According to r2SCAN meta-GGA, the (110) facet of hafnium tantalum nitride (HfTa₂N) (space group No. 129) has a surface energy γ of 2.21 J m-2. At the r2SCAN meta-GGA level, the (110) facet of iron aluminum silicide (Fe₃Al₂Si₄) (space group No. 63) (no spin) shows a surface energy γ of 1.93 J m-2. According to r2SCAN meta-GGA, the (221) facet of Cu₂NiAl intermetallic (space group No. 123) (no spin) has a surface energy γ of 1.87 J m-2. At the r2SCAN+U+rVV10 level, the (0001) surface of TlFe(BO3)(NO3) (space group R3) shows a surface energy γ of 0.24 J m-2. At the r2SCAN+rVV10 level, the (112̄6) facet of ordered Mg₀.₅Hg₀.₅Te (space group No. 166) (remark: perhaps lowered by a distortion) shows a surface energy γ of 0.28 J m-2. According to r2SCAN meta-GGA, the (001) facet of lutetium hafnium zirconium nitride (LuHf₂ZrN₅) (space group No. 63) has a surface energy γ of 1.73 J m-2. According to r2SCAN+rVV10, the (0001) facet of aluminum sulfide (AlS) (space group No. 190) has a surface energy γ of 0.10 J m-2. According to r2SCAN meta-GGA, the (211) surface of BaMgH3F (space group Pnma) has a surface energy γ of 0.21 J m-2. At the r2SCAN meta-GGA level, the (001) facet of Mg₄Si₇O₁₈ (space group No. 66) shows a surface energy γ of 1.33 J m-2. According to r2SCAN+rVV10, the (110) facet of CaYSi₂Te₆ (space group No. 4) has a surface energy γ of 0.38 J m-2. At the r2SCAN meta-GGA level, the (101) surface of Ba2CuInS4 (space group I-4) (remark: perhaps lowered by a distortion) shows a surface energy γ of 0.40 J m-2. At the r2SCAN meta-GGA level, the (100) surface of AcS (space group Fm-3m) shows a surface energy γ of 0.63 J m-2. At the r2SCAN meta-GGA level, the (101̄4) facet of Zr₃WRe₅ intermetallic (space group No. 148) shows a surface energy γ of 3.08 J m-2. At the r2SCAN meta-GGA level, the (110) facet of B₇C₄N₇ (space group No. 9) shows a surface energy γ of 1.14 J m-2. At the r2SCAN+rVV10 level, the (0001) facet of LuAg₆ScSb₄S₁₂ (space group No. 146) shows a surface energy γ of 0.46 J m-2. At the r2SCAN meta-GGA level, the (001) facet of barium titanium oxide (BaTi₂O₅) (space group No. 5) shows a surface energy γ of 0.81 J m-2. At the r2SCAN meta-GGA level, the (001) facet of Ga₃Zr₈Si₅Te₈ (space group No. 6) shows a surface energy γ of 0.07 J m-2. According to r2SCAN meta-GGA, the (001) facet of BaSO₄ (space group No. 141) has a surface energy γ of 0.41 J m-2. According to r2SCAN meta-GGA, the (0001) facet of Ru₃Pt₂ intermetallic (space group No. 194) has a surface energy γ of 1.20 J m-2. According to r2SCAN meta-GGA, the (210) facet of cesium magnesium germanide (Cs₆MgGe₈) (space group No. 205) has a surface energy γ of 0.27 J m-2. According to r2SCAN meta-GGA, the (0001) facet of Rh₅Cu₃Ga₁₁ intermetallic (space group No. 160) has a surface energy γ of 1.16 J m-2. According to r2SCAN meta-GGA, the (100) facet of double perovskite La₂MgZrO₆ has a surface energy γ of 1.31 J m-2. At the r2SCAN meta-GGA level, the (101̄) facet of tantalum molybdenum nitride (Ta₃₅MoN₁₈) (space group No. 8) shows a surface energy γ of 3.11 J m-2. At the r2SCAN meta-GGA level, the (103) facet of V₅Mn₄Fe₂ intermetallic (space group No. 123) shows a surface energy γ of 2.50 J m-2. According to r2SCAN meta-GGA, the (210) facet of LiCuAl₂Ge₄N₈ (space group No. 1) (remark: may be polar) has a surface energy γ of 1.99 J m-2. At the r2SCAN+rVV10 level, the (011̄3) facet of Cd₃TeSe₂ (space group No. 156) shows a surface energy γ of 0.47 J m-2. According to r2SCAN meta-GGA, the (101̄1) facet of TbGa₃ intermetallic (space group No. 194) has a surface energy γ of 1.13 J m-2. According to r2SCAN meta-GGA, the (111) surface of Nb2N3 (space group Ia-3) has a surface energy γ of 1.09 J m-2. According to r2SCAN meta-GGA, the (111) surface of ScTiRh2SbTe (space group P-4m2) has a surface energy γ of 1.48 J m-2. At the r2SCAN meta-GGA level, the (105) facet of thallium copper selenide (TlCu₂Se₂) (space group No. 139) shows a surface energy γ of 0.28 J m-2. At the r2SCAN meta-GGA level, the (011) facet of MgAl₆GeP₈ (space group No. 6) (remark: may be polar) shows a surface energy γ of 0.94 J m-2. At the r2SCAN meta-GGA level, the (001) facet of K₃Ba(CN₂)(OCN)₃ (space group No. 1) shows a surface energy γ of 0.34 J m-2.